When wurtzite Al0.75Sc0.25N with Y on 16.7% of the cation sites ((0001) film at +1% biaxial strain, one quasi-random Al28Sc12Y8N48 cell, single domain) is calculated with DFT (PBEsol) (remark: not checked against measurements), the elastic constant C11 is 248 GPa, the elastic constant C12 is 139 GPa, the elastic constant C13 is 125 GPa, the elastic constant C33 is 158 GPa and the elastic constant C44 is 94 GPa. When an O atom (bonded to 3 In and 1 Ga; 3.21 Å from the defect) at an O vacancy holding one H (charge +1; as H on metal; the missing O was bonded to 3 In; nearest metals In at 2.1 Å, In at 2.2 Å, In at 2.3 Å, In at 3.5 Å and In at 3.8 Å) in amorphous mixed oxide of indium, gallium and zinc in the atomic proportions 10:1:1 is calculated with DFT (r2SCAN) (remark: such values missed their lab check; a learned potential made the glass), the quadrupole coupling C_Q of ¹⁷O is -2.12 MHz and the field-gradient asymmetry η is 0.51.